amorphous In-Zn mixed oxide with a molar In-to-Zn ratio of 5:1, 102 O atoms, non-defective cell, melt-quench realization 5 by r2SCAN with semicore states (remark: such values missed their lab check; a learned potential made the glass) → mean absolute ¹⁷O quadrupolar coupling constant C_Q over all sites 2.91 MHz, mean absolute ¹⁷O C_Q of the 28 OM3 sites (M = metal) 4.46 MHz, mean absolute ¹⁷O C_Q of the 73 OM4 sites (M = metal) 2.34 MHz
amorphous In-Ga-Zn-O (In:Ga:Zn = 2:1:3), 90 O atoms, non-defective cell, melt-quench realization 4 by r2SCAN with semicore states (remark: such values missed their lab check; a learned potential made the glass) → mean absolute ¹⁷O quadrupolar coupling constant C_Q over all sites 3.14 MHz, mean absolute ¹⁷O C_Q of the 28 OM3 sites (M = metal) 4.44 MHz, mean absolute ¹⁷O C_Q of the 59 OM4 sites (M = metal) 2.59 MHz, mean absolute ¹⁷O C_Q of the 3 OM5 sites (M = metal) 2.03 MHz
amorphous In-Ga-Zn oxide (In:Ga:Zn = 5:1:3), 96 O atoms, defect-free, quenched sample 5 by r2SCAN with semicore states (remark: such values missed their lab check; a learned potential made the glass) → mean absolute ¹⁷O quadrupolar coupling constant C_Q over all sites 2.98 MHz, mean absolute ¹⁷O C_Q of the 29 OM3 sites (M = metal) 4.41 MHz, mean absolute ¹⁷O C_Q of the 66 OM4 sites (M = metal) 2.38 MHz
amorphous In-Ga mixed oxide with a molar In-to-Ga ratio of 3:1, 108 O atoms, non-defective cell, melt-quench realization 6 by LAK on r2SCAN geometries (remark: such values missed their lab check; a learned potential made the glass) → mean absolute ¹⁷O quadrupolar coupling constant C_Q over all sites 3.20 MHz, mean absolute ¹⁷O C_Q of the 50 OM3 sites (M = metal) 4.42 MHz, mean absolute ¹⁷O C_Q of the 57 OM4 sites (M = metal) 2.12 MHz
amorphous In-Ga-Zn oxide (In:Ga:Zn = 1:2:1), defect-free by r2SCAN with semicore states (remark: such values missed their lab check; a learned potential made the glass) → ¹⁷O C_Q magnitude averaged over sites and over 8 quenched models 4.13 MHz, mean absolute ¹⁷O quadrupolar coupling constant C_Q (minimum of 8 quenched samples) 3.94 MHz, maximum over 8 quenched structures of the average absolute quadrupolar coupling C_Q for ¹⁷O 4.36 MHz, 1σ scatter of the mean quadrupole coupling constant magnitude C_Q of ¹⁷O over 8 quenched samples 0.16 MHz, mean magnitude of the ⁶⁷Zn nuclear quadrupole coupling constant C_Q, averaged over 8 quenched samples 23.4 MHz, mean size of the quadrupole coupling C_Q of ⁶⁷Zn, lowest of 8 quenched samples 18.4 MHz
amorphous Ga-Zn oxide (Ga:Zn = 5:1), 102 O atoms, defect-free, quenched sample 3 by r2SCAN with semicore states (remark: such values missed their lab check; a learned potential made the glass) → mean absolute ¹⁷O quadrupolar coupling constant C_Q over all sites 4.90 MHz, mean absolute ¹⁷O C_Q of the 3 OM2 sites (M = metal) 5.10 MHz, mean absolute ¹⁷O C_Q of the 84 OM3 sites (M = metal) 5.21 MHz, mean absolute ¹⁷O C_Q of the 15 OM4 sites (M = metal) 3.12 MHz
amorphous In-Ga mixed oxide with a molar In-to-Ga ratio of 1:1, 108 O atoms, non-defective cell, melt-quench realization 6 by r2SCAN with semicore states (remark: such values missed their lab check; a learned potential made the glass) → mean absolute ¹⁷O quadrupolar coupling constant C_Q over all sites 3.92 MHz, mean absolute ¹⁷O C_Q of the 74 OM3 sites (M = metal) 4.61 MHz, mean absolute ¹⁷O C_Q of the 34 OM4 sites (M = metal) 2.44 MHz
amorphous In-Ga mixed oxide with a molar In-to-Ga ratio of 1:5, 108 O atoms, non-defective cell, melt-quench realization 3 by r2SCAN with semicore states (remark: such values missed their lab check; a learned potential made the glass) → mean absolute ¹⁷O quadrupolar coupling constant C_Q over all sites 5.20 MHz, mean absolute ¹⁷O C_Q of the 3 OM2 sites (M = metal) 5.63 MHz, mean absolute ¹⁷O C_Q of the 97 OM3 sites (M = metal) 5.37 MHz, mean absolute ¹⁷O C_Q of the 8 OM4 sites (M = metal) 3.04 MHz
amorphous Ga-Zn mixed oxide with a molar Ga-to-Zn ratio of 1:2, 84 O atoms, non-defective cell, melt-quench realization 4 by r2SCAN with semicore states (remark: such values missed their lab check; a learned potential made the glass) → mean absolute ¹⁷O quadrupolar coupling constant C_Q over all sites 3.62 MHz, mean absolute ¹⁷O C_Q of the 39 OM3 sites (M = metal) 4.76 MHz, mean absolute ¹⁷O C_Q of the 45 OM4 sites (M = metal) 2.63 MHz
amorphous Ga-Zn mixed oxide with a molar Ga-to-Zn ratio of 2:1, 96 O atoms, non-defective cell, melt-quench realization 8 by LAK on r2SCAN geometries (remark: such values missed their lab check; a learned potential made the glass) → mean absolute ¹⁷O quadrupolar coupling constant C_Q over all sites 4.51 MHz, mean absolute ¹⁷O C_Q of the 87 OM3 sites (M = metal) 4.70 MHz, mean absolute ¹⁷O C_Q of the 7 OM4 sites (M = metal) 2.39 MHz
amorphous In-Ga-Zn-O (In:Ga:Zn = 2:1:1), 99 O atoms, non-defective cell, melt-quench realization 8 by LAK on r2SCAN geometries (remark: such values missed their lab check; a learned potential made the glass) → mean absolute ¹⁷O quadrupolar coupling constant C_Q over all sites 2.99 MHz, mean absolute ¹⁷O C_Q of the 31 OM3 sites (M = metal) 4.29 MHz, mean absolute ¹⁷O C_Q of the 66 OM4 sites (M = metal) 2.39 MHz